First-principles data

Within r²SCAN, YIn3Sb2Te6 in Cm (remark: without LO-TO splitting) is found to have a maximum zone-center phonon frequency (no LO-TO splitting) of 164 cm-1.
Cu2Te2S in C2/m was studied in PBEsol, where its softest optical mode frequency at q = 0 (negative if unstable) equals 36.77 cm-1.